DFT results

GGA-PBEsol run on nickel germanide [Pnma, No. 62], MnP-type structure, axes b < a < c, in shear on (101) along [010], other stresses relaxed finished: true shear stress (at 11.4% shear strain) = 7.81 GPa, true shear stress (at 11.8% shear strain) = 7.45 GPa, true shear stress (at 12.2% shear strain) = 7.49 GPa, true shear stress (at 14% shear strain) = 7.41 GPa
GGA-PBEsol run on CuZn [Pm-3m], in shear on (112) along [-1-11], other stresses relaxed (remark: so low a stress is rough, and there may be a later peak) finished: true shear stress (at 1.4% shear strain) = 0.11 GPa, true shear stress (at 3.5% shear strain) = 0.32 GPa, true shear stress (at 4.4% shear strain) = 0.38 GPa, true shear stress (at 5.2% shear strain) = 0.41 GPa, true shear stress (at 6.1% shear strain) = 0.39 GPa, true shear stress (at 7% shear strain) = 0.36 GPa
RPBE run on aluminum nitride [P6₃mc, No. 186], ordered alloy formed by replacing 1 out of every 8 N atoms with Bi, wurtzite structure, neutral Al8N7Bi cell of symmetry P3m1, in shear on (10-10) along [-12-10], other stresses relaxed finished: true shear stress (at 1.4% shear strain) = 1.05 GPa, true shear stress (at 3.5% shear strain) = 2.61 GPa, true shear stress (at 7% shear strain) = 4.96 GPa, true shear stress (at 10.5% shear strain) = 6.74 GPa, true shear stress (at 12.2% shear strain) = 7.28 GPa, true shear stress (at 14% shear strain) = 7.55 GPa
r²SCAN run on silicon carbide [P6₃mc, No. 186], wurtzite structure, in shear on (0001) along [1-100], other stresses relaxed finished: true shear stress (at 1.4% shear strain) = 2.32 GPa, true shear stress (at 3.5% shear strain) = 5.78 GPa, true shear stress (at 7% shear strain) = 11.4 GPa, true shear stress (at 10.5% shear strain) = 16.7 GPa, true shear stress (at 14% shear strain) = 21.6 GPa, true shear stress (at 17.5% shear strain) = 25.9 GPa
RPBE run on nickel monoaluminide [Pm-3m, No. 221], under a constant hydrostatic pressure of 4 GPa, in shear on (110) along [001], other stresses relaxed, stress and strain counted from the hydrostatic state (remark: past the first instability in r2SCAN) finished: true shear stress (at 21% shear strain) = 16.1 GPa, true shear stress (at 24.5% shear strain) = 16.3 GPa, true shear stress (at 28% shear strain) = 15.9 GPa
r²SCAN run on magnesium aluminate [Fd-3m, No. 227], spinel structure, in shear on (111) along [1-10], other stresses relaxed (remark: past the first instability in r2SCAN) finished: true shear stress (at 45.5% shear strain) = 17.9 GPa
r²SCAN run on indium phosphide [P6₃mc, No. 186], wurtzite structure, in shear on (0001) along [2-1-10], other stresses relaxed finished: true shear stress (at 21% shear strain) = 4.93 GPa, true shear stress (at 24.5% shear strain) = 5.37 GPa, true shear stress (at 28% shear strain) = 5.63 GPa, true shear stress (at 31.5% shear strain) = 5.64 GPa, true shear stress (at 33.2% shear strain) = 5.59 GPa, true shear stress (at 35% shear strain) = 5.39 GPa
RPBE run on pentatitanium trisilicide [P6₃/mcm, No. 193], Mn5Si3-type structure, in shear on (01-10) along [0001], other stresses relaxed finished: true shear stress (at 1.4% shear strain) = 1.26 GPa, true shear stress (at 3.5% shear strain) = 3.13 GPa, true shear stress (at 7% shear strain) = 6.14 GPa, true shear stress (at 10.5% shear strain) = 8.96 GPa, true shear stress (at 14% shear strain) = 11.6 GPa, true shear stress (at 17.5% shear strain) = 13.9 GPa
GGA-PBEsol run on barium fluoride [Fm-3m, No. 225], fluorite-type structure, in shear on (001) along [100], other stresses relaxed (remark: past the first instability in r2SCAN) finished: true shear stress (at 31.5% shear strain) = 7.28 GPa, true shear stress (at 35% shear strain) = 7.64 GPa, true shear stress (at 38.5% shear strain) = 7.79 GPa, true shear stress (at 42% shear strain) = 7.79 GPa, true shear stress (at 45.5% shear strain) = 7.59 GPa
r²SCAN run on tungsten carbide [P-6m2, No. 187], WC-type structure, in shear on (0001) along [2-1-10], other stresses relaxed finished: true shear stress (at 1.4% shear strain) = 4.44 GPa, true shear stress (at 3.5% shear strain) = 11.0 GPa, true shear stress (at 7% shear strain) = 21.4 GPa, true shear stress (at 10.5% shear strain) = 30.7 GPa, true shear stress (at 14% shear strain) = 38.0 GPa
GGA-PBEsol run on equiatomic iron-cobalt [Pm-3m, No. 221], in shear on (110) along [1-11], other stresses relaxed finished: true shear stress (at 17.5% shear strain) = 7.74 GPa, true shear stress (at 19.2% shear strain) = 7.45 GPa, true shear stress (at 21% shear strain) = 6.67 GPa
RPBE run on platinum cobalt oxide [R-3m, No. 166], delafossite structure, in shear on (0001) along [0-110], other stresses relaxed finished: true shear stress (at 35.9% shear strain) = 27.3 GPa, true shear stress (at 36.8% shear strain) = 25.9 GPa, true shear stress (at 38.5% shear strain) = 0.02 GPa